First-principles data

compound; space group; case; method; remark; defect formation energy with EF halfway between the VBM and CBM [eV]
LiCa₂C₃H; No. 127; N_{C}, 4g site at (0.36, 0.86, 0), under growth conditions most favorable to the defect; r2SCAN with HSE06 band edges; further charges may be stable; 0.42
Ge1 La1 Se4 Tl1; No. 61; Al_{Ge}, in the growth environment that most promotes this defect; r2SCAN+rVV10 with HSE06 band edges; -; 0.15
15R-silicon carbide; -; V_{Si}, 3a site, fractional coordinates 0, 0, 0.27, growth limit where the defect forms most readily; r2SCAN with HSE06 band edges; -; 6.09
Sc2Se2S; C2/m; S on Se's site, in the growth that favours it most; r2SCAN with HSE06 band edges; -; 0.06
hexagonal delafossite YCuO₂; -; Cu_{Y}, in the growth environment that most promotes this defect; r2SCAN with HSE06 band edges; further charges may be stable; 0.99
Ga1 La1 Te2; No. 11; Sb_{Te}, Wyckoff site 2e at 0.72, 0.25, 0.93, growth conditions giving the lowest defect formation energy; r2SCAN+rVV10 with HSE06 band edges; further charges may be stable; 0.54
β-silver metavanadate; No. 8; v_{V}, 2a position, fractional coordinates 0.87, 0, 0.3, equilibrated with the crystal's decomposition phases; r2SCAN with HSE06 band edges; further charges may be stable; 3.76
BaSO4; Pnma; interstitial H, in the growth that favours it most; r2SCAN with HSE06 band edges; -; 2.11
As4 Cd1 In4 S1; No. 160; V_{As}, 3a site, fractional coordinates 0, 0, 0.95, growth limit where the defect forms most readily; r2SCAN+rVV10 with HSE06 band edges; further charges may be stable; 1.58
GaTeF; Pm; Si on Ga's site, site 1b at 0.14 0.5 0.52, in the growth that favours it most; r2SCAN+rVV10 with HSE06 band edges; further charges may be stable; 2.10
zincblende cadmium selenide; No. 216; Br_{Se}, in the growth environment that most promotes this defect; r2SCAN+rVV10 with HSE06 band edges; -; -0.25
Cu2 Mg1 S4 Ti1; No. 121; Ni_{Mg}, in the growth environment that most promotes this defect; r2SCAN with HSE06 band edges; -; 0.44
luzonite Ga3AlAs4; P-43m; Mg on Ga's site, in the growth that favours it most; r2SCAN with HSE06 band edges; -; 0.33
Al7 B1 N8; No. 8; Cᵢ, in the growth environment that most promotes this defect; r2SCAN with HSE06 band edges; -; 4.16
Cu2CdGeTeSe3; Cm; Sb on Ge's site, in the growth that favours it most; r2SCAN+rVV10 with HSE06 band edges; -; 1.06
Si2ON2; Cmc21; interstitial N, in the growth that favours it most; r2SCAN with HSE06 band edges; -; 5.46
chalcopyrite CdGeP2; I-42d; P vacancy, in the growth that favours it most; r2SCAN with HSE06 band edges; -; 1.59
natrotantite (Na₂Ta₄O₁₁); -; Ti_{Ta}, Wyckoff site 18e at 0.36, 0, 0.25, growth conditions giving the lowest defect formation energy; r2SCAN with HSE06 band edges; -; 0.35
calcium magnesium tungstate (Ca₂MgWO₆); No. 14; Li_{Ca}, in the growth environment that most promotes this defect; r2SCAN with HSE06 band edges; -; 0.77
Mg3 S1 Se2; No. 9; Seᵢ, in the growth environment that most promotes this defect; r2SCAN+rVV10 with HSE06 band edges; further charges may be stable; 1.75
Ca2 Mg1 O3; No. 164; Oᵢ, in the growth environment that most promotes this defect; r2SCAN with HSE06 band edges; further charges may be stable; 2.52
Cd2 Hg1 S3; No. 36; Li_{Cd}, in the growth environment that most promotes this defect; r2SCAN+rVV10 with HSE06 band edges; -; 0.40
BaLa2Sc2O7; P42/mnm; Zr on Sc's site, in the growth that favours it most; r2SCAN with HSE06 band edges; further charges may be stable; -1.41
Cu2 Hf1 S1 Te2; No. 12; V_{Hf}, in the growth environment that most promotes this defect; r2SCAN with HSE06 band edges; further charges may be stable; 2.13